* RbLuBeS3 (space group Cmcm): r²SCAN band center ε_3p − E_VBM of occupied S states -1.97 eV
* InLi2RbBr6 (space group R-3): r2SCAN+rVV10 band center ε_4p − E_VBM of occupied Br states -1.12 eV
* TlLiRbI3 (space group P2_1/m): r2SCAN+rVV10 band center ε_5p − E_VBM of occupied I states -1.54 eV
* CeCs2I4Cl2 (space group C2/m): r2SCAN+rVV10 band center ε_5p − E_VBM of occupied I states -1.00 eV, Cl 3p PDOS per atom integrated over occupied states 5.4, band center ε_3p − E_VBM of occupied Cl states -2.16 eV
* Ga2PdI8 (space group C2/m): r2SCAN+rVV10 band center ε_5p − E_VBM of occupied I states -1.82 eV
* GaCsGeSe3 (space group Cmcm): r2SCAN+rVV10 band center ε_4s − E_VBM of occupied Ge states -6.69 eV, Ge 4p PDOS per atom integrated over occupied states 1.8, Se 4p PDOS per atom integrated over occupied states 4.6, band center ε_4p − E_VBM of occupied Se states -3.01 eV
* InLiK2As2 (space group Cmce): r2SCAN+rVV10 band center ε_4s − E_VBM of occupied As states -9.80 eV, As 4p PDOS per atom integrated over occupied states 4.3, band center ε_4p − E_VBM of occupied As states -1.57 eV
* Rb2GeAs2 (space group Ibam): r2SCAN+rVV10 band center ε_4s − E_VBM of occupied As states -9.91 eV, As 4p PDOS per atom integrated over occupied states 4.0, band center ε_4p − E_VBM of occupied As states -1.85 eV
* Na2RbGe2Br7 (space group Imm2): r2SCAN+rVV10 band center ε_4p − E_VBM of occupied Br states -2.75 eV
* Rb2NpI6 (space group R-3): r2SCAN+rVV10 band center ε_5p − E_VBM of occupied I states -1.25 eV
* C13H22SSi2 (space group P-1): r2SCAN+rVV10 band center ε_3p − E_VBM of occupied S states -3.31 eV
* Ba2SiSe2S2 (space group P2_1/m): r2SCAN+rVV10 band center ε_3p − E_VBM of occupied S states -1.91 eV
* MgRb2GeTe4 (space group I-42m): r2SCAN+rVV10 band center ε_5s − E_VBM of occupied Te states -10.03 eV, Te 5p PDOS per atom integrated over occupied states 4.8, band center ε_5p − E_VBM of occupied Te states -1.39 eV
* ordered GeSe0.5S0.5 (space group P2_1/m): r2SCAN+rVV10 band center ε_3p − E_VBM of occupied S states -3.57 eV
* Rb3TlTe4 (space group Immm): r2SCAN+rVV10 band center ε_5s − E_VBM of occupied Te states -10.37 eV, Te 5p PDOS per atom integrated over occupied states 4.6, band center ε_5p − E_VBM of occupied Te states -1.68 eV
* SnLaRbS4 (space group P2_1/m): r2SCAN+rVV10 band center ε_5s − E_VBM of occupied Sn states -8.28 eV, Sn 5p PDOS per atom integrated over occupied states 2.1, S 3p PDOS per atom integrated over occupied states 4.8, band center ε_3p − E_VBM of occupied S states -1.74 eV
* RbAg3ZrSe4 (space group P-43m): r2SCAN+rVV10 band center ε_4p − E_VBM of occupied Se states -2.33 eV
* Cs4TlBr6 (space group R-3): r2SCAN+rVV10 band center ε_4p − E_VBM of occupied Br states -1.70 eV
* VCaTlBr6 (space group C2/c): r2SCAN+U+rVV10 band center ε_4p − E_VBM of occupied Br states -2.02 eV
* PuSe2I2 (space group P-1): r2SCAN+rVV10 band center ε_5p − E_VBM of occupied I states -1.85 eV
* TlRb3S3 (space group C2/m): r2SCAN+rVV10 band center ε_3p − E_VBM of occupied S states -0.77 eV
* LaPoI (space group Pmmn): r2SCAN+rVV10 band center ε_5p − E_VBM of occupied I states -2.07 eV
* K3Lu2As3 (space group P21/m): r2SCAN+rVV10 band center ε_4s − E_VBM of occupied As states -9.54 eV, As 4p PDOS per atom integrated over occupied states 4.3, band center ε_4p − E_VBM of occupied As states -1.38 eV
* TlAg2AuBr6 (space group P1): r2SCAN+rVV10 band center ε_5d − E_VBM of occupied Au states -4.43 eV, Br 4p PDOS per atom integrated over occupied states 5.4, band center ε_4p − E_VBM of occupied Br states -2.49 eV